Calculated properties

crystal, symmetry, case, functional, magnetic moment [μB/atom]
MnCoPtGa, -, "(110) film, about 8 Å thick, with Fe for the outermost Co", GGA-PBEsol, 1.34
NbNi8, "I4/mmm, tetragonal", "(100)-oriented surface, film thickness 7.5 Å", HSE, 0.52
FeNb2S6, C2/m, -, GGA-PBEsol, 0.24
Fe3MnNi2, "P4mm, tetragonal", "(110)-oriented surface, film thickness 6.0 Å", HSE, 2.50